Computed values

| compound | symmetry | case | functional | d_min(Zn–Se), q = 0 [angstrom] | Zn displacement from the ideal lattice site, charge state 0 [angstrom] |
|---|---|---|---|---|---|
| rock-salt PbSe | Fm-3m | Zn on Pb's site | DD-RSH-CAM | 2.56 | 0.62 |